DFT results

compound	case	functional	remark	stable charge with the Fermi level at the VBM of amorphous Si3N4 [e]	stable charge with the Fermi level at the CBM of amorphous Si3N4 [e]
interstitial O atom in the vicinity of the SiO2/Si3N4 interface	1.9 Å into the amorphous SiO2 from interface 1, bonded to 2 Si at charge +2, bonded to 2 Si at charge -2	TASK	one site in one model; shallow levels aren't counted; includes a wider rearrangement of the stack; the defect moves or rebonds away from this site	1	-2